Simulation summary

At the ωB97M-V//ωB97X-D3(BJ) level, the gas-phase dissociation Mo(MeCp)(NO)⁺ → Mo(MeCp)⁺ + NO (remark: not checked against measurements; spin-contaminated) shows a dissociation energy D_0 of 2.50 eV.